First-principles data

According to HSE06 on r2SCAN geometries, an O atom (bonded to 3 In; 3.73 Å from the defect) at interstitial H (charge +1; as a hydroxyl; nearest metals Ga at 2.3 Å, In at 2.6 Å, In at 2.7 Å, In at 2.9 Å and In at 2.9 Å) in amorphous InGaZnO_x (In/Ga/Zn molar ratio 2/3/1) (remark: such values missed their lab check; a learned potential made the glass) has a C_Q(¹⁷O) of 5.92 MHz.
At the DFT-r2SCAN level, an O atom (bonded to 4 Zn; 3.90 Å from the defect) at an O vacancy holding one H (charge +1; as H on metal; the missing O was bonded to 1 In and 3 Zn; nearest metals In at 1.8 Å, Zn at 2.1 Å, Zn at 2.2 Å, Zn at 2.2 Å and In at 3.3 Å) in amorphous InZnO_x (In/Zn = 1/3) (remark: such values missed their lab check; a learned potential made the glass) shows a C_Q(¹⁷O) of 3.44 MHz and an EFG asymmetry parameter η of 0.24.
At the HSE06 on r2SCAN geometries level, an O atom (bonded to 2 Ga and 1 Zn; 2.86 Å from the defect) at interstitial H (charge +1; as a hydroxyl; nearest metals Zn at 2.4 Å, Ga at 2.4 Å, Ga at 2.6 Å, Zn at 2.6 Å and Ga at 2.8 Å) in amorphous GaZnO_x (Ga/Zn = 2/1) (remark: such values missed their lab check; a learned potential made the glass; includes a lasting rearrangement of the glass) shows a C_Q(¹⁷O) of 5.68 MHz.
According to DFT-r2SCAN, an O atom (bonded to 1 In, 1 Ga and 2 Zn; 3.76 Å from the defect) at an O vacancy with two H 3.6 and 3.9 Å away (charge +2; as one H on metal and a hydroxyl; the missing O was bonded to 1 In and 3 Zn; the metals nearest to the vacant site are Zn at 1.7 Å, Zn at 2.2 Å, Zn at 2.2 Å, In at 2.5 Å and Zn at 3.0 Å) in amorphous In-Ga-Zn oxide (In:Ga:Zn = 2:1:3) (remark: such values missed their lab check; a learned potential made the glass) has a C_Q(¹⁷O) of 1.84 MHz and an EFG asymmetry parameter η of 0.56.